Simulation summary

Q: What does r2SCAN+rVV10 give for the reaction SiH3* → SiH2* + H* (further dissociation; following SiH4 → SiH3* + H*; the grafted Si is bonded to three Co of the surface) on adsorbate-free Co(0001) (lateral cell area of 0.84 nm²)?
A: The QTAIM (Bader) charge of the reacting Co atom at the transition state is 0.04 e, the QTAIM (Bader) charge of the reacting Si atom at the transition state is 1.50 e and the QTAIM (Bader) charge of the reacting H atom at the transition state is -0.30 e.